Simulation summary

SrIrIn2, (001) film, about 8 Å thick | HSE06 | theoretical bandgap energy: 0.00 eV
Ga3Al2P4Sb (R3m), (11-20) surface, 7.9 Å film | r2SCAN | theoretical bandgap energy: 1.23 eV
SrPtIn, (001) film, about 14 Å thick (on the ordered crystal's own axes), with Au for the outermost Pt | PBEsol | theoretical bandgap energy: 0.00 eV
(110)-oriented Co3CuAl4 surface (P4/mmm), 6.0 Å slab | HSE06 | theoretical bandgap energy: 0.00 eV
(110)-oriented Ti2RuNi2Al5 surface (P4/mmm), 6.2 Å slab | HSE06 | theoretical bandgap energy: 0.00 eV
(100)-oriented Hf2IrSi2 surface (P4/mbm), 6.2 Å slab | HSE06 | theoretical bandgap energy: 0.00 eV
(100)-oriented Ba3Al2GeSi surface (Imm2), 10.7 Å slab | HISS | theoretical bandgap energy: 0.00 eV
Pt3Au (Pmmm) | HSE06 | theoretical bandgap energy: 0.00 eV